DFT results

- Zr$_{3}$TiSiGe (#187): DFT-PBEsol near-Fermi-level density of states (DOS, window half-width ≈ 0.2 eV) 0.364 states/eV per atom
- Pd$_{4}$MoTi (#12): DFT-r2SCAN near-Fermi-level density of states (DOS, window half-width ≈ 0.2 eV) 0.662 states/eV per atom, Voigt–Reuss–Hill shear modulus 84.17 GPa, E$_{Hill}$ 222.9 GPa, Poisson's ratio (Hill) 0.324, polycrystalline P-wave velocity 5.525 km s⁻¹, transverse wave speed c$_{T}$ in a polycrystalline solid 2.818 km s⁻¹